Simulation summary

InS in P63/mmc, no. 194, freestanding sheet, 4L | PBE+D3(BJ) | cleaving energy 0.3 J/m2